Simulation summary

- Cd$_{2}$OTe (I-42d, no. 122), +1.5% (001) biaxial strain: PET-OMat-S (machine-learned potential) (remark: without LO-TO splitting) top zone-centre optical mode 371 cm-1
- Ru2Si (Fm-3m): DFT-PBEsol (remark: without LO-TO splitting) top zone-centre optical mode 405 cm-1
- ZrTaZn (Imma, no. 74): DFT-HSE06 (remark: without LO-TO splitting) top zone-centre optical mode 252 cm-1
- In$_{5}$AlP$_{4}$Sb$_{2}$ (P3m1, no. 156), under uniaxial strain of -1.5% in the [1-100] direction: GAM (remark: without LO-TO splitting) top zone-centre optical mode 411 cm-1
- LuTiAl$_{6}$ (P-6m2, no. 187): DFT-PBEsol (remark: without LO-TO splitting) top zone-centre optical mode 332 cm-1
- ZnTeO4 (P2/c), +3.6% biaxial strain in the (010) plane, other dimensions held: MACE-MPA-0 (machine-learned potential) (remark: without LO-TO splitting) top zone-centre optical mode 637 cm-1
- AlBN2 (P3m1), +0.5% biaxial strain in the (0001) plane: DFT-r2SCAN (remark: without LO-TO splitting) top zone-centre optical mode 1022 cm-1
- VIr$_{2}$Rh (P4/mmm, no. 123), +2% (110) biaxial strain: PET-OMAD-S (machine-learned potential) (remark: without LO-TO splitting) top zone-centre optical mode 204 cm-1
- ZnPd$_{5}$As (P4/mmm, no. 123), with the lattice vectors of MgPd$_{5}$As: DFT-r2SCAN (remark: without LO-TO splitting) top zone-centre optical mode 224 cm-1
- InAsO3 (R3m): DFT-PBEsol (remark: without LO-TO splitting) top zone-centre optical mode 733 cm-1
- In$_{3}$Al$_{2}$PSb$_{4}$ (R3m, no. 160), +1% (0001) biaxial strain: DFT-r2SCAN (remark: without LO-TO splitting) top zone-centre optical mode 414 cm-1
- CaAs$_{2}$ (P2$_{1}$/m, no. 11): SevenNet-0 (machine-learned potential) (remark: doubtful: it relaxed to a cell whose proportions differ from the given one's by over 8%; without LO-TO splitting) top zone-centre optical mode 232 cm-1
- MnGa (Cmcm, no. 63), [100], [010] shear strain component = +1.2%: DFT-r2SCAN (remark: without LO-TO splitting) top zone-centre optical mode 258 cm-1
- AlSiCN (P3m1, no. 156), pressure: 8 GPa: DFT-PBEsol (remark: without LO-TO splitting) top zone-centre optical mode 828 cm-1
- IrRu5CrTi (No. 38): PET-OMat-S (machine-learned potential) (remark: without LO-TO splitting) top zone-centre optical mode 226 cm-1
- PbSiCSn (P3m1, no. 156): HISS (remark: without LO-TO splitting) top zone-centre optical mode 842 cm-1